compound	space group	method	remark	formation energy [eV/atom]
Ta3WMn2	P4/mmm	SOGGA	doubtful: it includes the strain energy of another functional's geometry	-0.16
Ce3SnS8	Pm-3m	DFT-PBEsol	-	-1.31
Ti3VS8	Immm	MS-PBEl	doubtful: it includes the strain energy of another functional's geometry	-1.03
CrMoPt6	P-6m2	MACE-MPA-0 (machine-learned potential)	-	-0.22
LuWN3	R3c	DFT-HSE06	-	-0.99
HfRhAl	Pnma	DFT-r2SCAN	-	-0.92
TaWMo2	Imm2	vdW-DF-cx	doubtful: it includes the strain energy of another functional's geometry	-0.12
ordered BaAs2.5P0.5	Cm	TPSS	doubtful: it includes the strain energy of another functional's geometry	-0.69
Mn2CoNi3Au2N	Fmm2	SevenNet-l3i5 (machine-learned potential)	doubtful: it relaxed to a cell whose proportions differ from the given one's by over 8%	-0.02
Mn2Bi3	R-3c	DFT-HSE06	doubtful: it includes the strain energy of another functional's geometry	0.09
Ca4GeS5	I4	DFT-r2SCAN	-	-1.99
Mo3WTe8	Pm	rev-vdW-DF2	doubtful: it includes the strain energy of another functional's geometry	-0.12